hybrid DFT (HSE06) predicts that the complex formed by an aluminum atom occupying a silicon lattice site and a vacancy on the silicon sublattice in 4H-SiC (remark: Al_Si–v_Si(0) can rearrange into a lower defect; Al_Si–v_Si can rearrange into a lower defect; shallow levels aren't counted) has a highest stable charge state q_max of 0 e. hybrid DFT (HSE06) predicts that Lu on Hf's site next to Ta on Hf's site in monoclinic HfO2 [P21/c] (remark: shallow levels aren't counted) has a highest stable charge state q_max of 1 e and a minimum stable defect charge q of -2 e. hybrid DFT (HSE06) predicts that a niobium atom occupying a zirconium lattice site in monoclinic ZrO2 (remark: shallow levels aren't counted) has a highest stable charge state q_max of 1 e and a minimum stable defect charge q of -1 e. hybrid DFT (HSE06) predicts that the complex formed by a calcium atom occupying a gallium lattice site and a lithium atom occupying a gallium lattice site in alpha-GaN (remark: the host may rearrange around Ca_Ga–Li_Ga(+1); shallow levels aren't counted) has a highest stable charge state q_max of 1 e. hybrid DFT (HSE06) predicts that the complex formed by a calcium atom occupying an aluminum lattice site and a vacancy on the aluminum sublattice in wurtzite AlN (remark: Ca_Al–v_Al(+2) can rearrange into a lower defect; the host may rearrange around Ca_Al–v_Al(+2); Ca_Al–v_Al can rearrange into a lower defect; shallow levels aren't counted) has a highest stable charge state q_max of 2 e. hybrid DFT (HSE06) predicts that the complex formed by an indium atom occupying a gallium lattice site and the oxygen self-interstitial in beta-Ga2O3 (remark: the host may rearrange around In_Ga–O_i(+2); shallow levels aren't counted) has a highest stable charge state q_max of 2 e. hybrid DFT (HSE06) gives Si on Al's site next to interstitial H in alpha-Al2O3 [R-3c] (remark: shallow levels aren't counted) a highest stable charge state q_max of 2 e. hybrid DFT (HSE06) gives interstitial vanadium (V, which isn't a vacancy) in diamond cubic Si [Fd-3m] (remark: shallow levels aren't counted) a highest stable charge state q_max of 2 e and a minimum stable defect charge q of 0 e. hybrid DFT (HSE06) gives Al on Ge's site next to a vacancy of O in rutile GeO2 [P42/mnm] (remark: shallow levels aren't counted) a highest stable charge state q_max of 1 e and a minimum stable defect charge q of -1 e.